zinc-blende GaN in F-43m, -0.8% uniaxial strain along [110] by HSE06@PBE → computed band gap 3.01 eV; vs observed: unstrained GaN (zincblende, F-43m): band gap 3.3 eV (low temperature)
Hf3VNi4 in P4/mmm by hybrid DFT (HSE06) → computed band gap 0.00 eV
Ag3CuBr8 in R-3m, at p = 4 GPa by GFN1-xTB (tight binding) → computed band gap 0.00 eV
ordered In0.4Al0.6As0.2Sb0.8 in Cm, in the Ga2Al3AsSb4 lattice by DFT-PBEsol → computed band gap 0.82 eV
MoAlO2 in R-3m, at p = 12 GPa by DFT-PBEsol → computed band gap 0.00 eV
Nb3W2Mo3 in Immm, -1% biaxial strain in the (001) plane by hybrid DFT (HSE06) → computed band gap 0.00 eV
Ca3Ga2O6 in I4/mmm, +2% [100] uniaxial strain by GW (G₀W₀@PBE) → computed band gap 3.11 eV
Mo3S2Se4 in Cm, biaxial ε∥ = +2.25%, (001) plane by HSE06+D3(BJ) → computed band gap 1.39 eV